Simulation summary

When triclinic VTaTeSe$_7$ (space group P1) is calculated with PBE, the mean bond length at the Se site for 5-fold coordination is 2.786 angstrom.